Simulation summary

| Crystal | Space group | Case | experiment | Theory | Result |
|---|---|---|---|---|---|
| trigonal intermetallic Pt2Ga3 | P-3m1 | - | - | r²SCAN | share of sunlight that a flat surface absorbs 44 %; plasmonic quality −ε1/ε2 at 633 nm 0.00; reflectance at 633 nm 47 %; transmittance of daylight through a film 10 nm thick 22 %; contrast of the reflectance between polarisations at 633 nm 5 points; mean ε2 of the transitions between bands from 800 to 2500 nm 19.6 |
| orthorhombic Y2WO6 (yttrium tungsten oxide) | P212121 | - | Y2WO6 (P2/c): formation enthalpy = -2929 kJ/mol, or -3.373 eV/atom | r2SCAN+rVV10 | formation energy -3.35 eV/atom |
| orthorhombic PaO2Br | Cmcm | - | - | HSE | calculated least direct gap 3.88 eV |
| monoclinic Hg3TiTcO3F7 | Pc | - | - | r2SCAN with independent particles and HSE06's gap, at long wavelengths | long-wave birefringence by independent particles 0.489; long-wave refractive index by independent particles 2.19 |
| orthorhombic Pb2SiS4 | Ibam | - | - | r²SCAN | magnetic moment 0.00 μB/atom |
| trigonal intermetallic Mg2IrPt2Zn | P3m1 | - | - | r²SCAN | volume 14.6 Å³/atom |
| tetragonal Lu2IrH2 (lutetium iridium hydride) | I4/mmm | - | - | GGA-PBEsol | resistivity at 300 K 8.9 μΩ cm |
| monoclinic LuAs2P3 | P21/m | gap: G0W0, wavelength: 1064, thickness: 500 | - | G0W0@r2SCAN | calculated band gap by G0W0 to which the spectrum is moved 0.61 eV |